Computed values

## Mo(N(CH3)2)4 adsorbed on Mo(321) precovered with 3.0 N(CH3)2 per nm², 1.67 nm² of surface per periodic cell
r2SCAN+rVV10//rev-vdW-DF2 results
remark: the same calculation in rev-vdW-DF2 missed its lab check on clean surfaces; an adsorbed state may be short-lived
adsorption energy difference from the bare surface (positive if weaker): 2.30 eV

## Si2H6 on CH3-covered, Si-terminated NbSi2(10-12) (CH3 coverage 7.8 nm⁻²), 1.53 nm² of surface per periodic cell
RPBE//rev-vdW-DF2 results
remark: the same calculation in rev-vdW-DF2 missed its lab check on clean surfaces; the surface itself rearranges; an adsorbed state may be short-lived; it may split as it lands; may include a further rebuilding of the surface; it binds differently on the clean surface
adsorption energy difference from the bare surface (positive if weaker): 0.28 eV

## Ru(C2H5)Cp(CO)2 adsorbed on Ru(0001) precovered with 5.0 O per nm², 1.59 nm² of surface per periodic cell
rev-vdW-DF2 results
remark: this method missed its lab check on clean surfaces
adsorption energy difference from the bare surface (positive if weaker): 0.56 eV

## EtCp adsorbed on Ni/Si-terminated NiSi(111) precovered with 1.9 (EtCp) per nm², 1.54 nm² of surface per periodic cell
RPBE//rev-vdW-DF2 results
remark: the same calculation in rev-vdW-DF2 missed its lab check on clean surfaces; the clean surface's cell may differ in width
adsorption energy difference from the bare surface (positive if weaker): 0.23 eV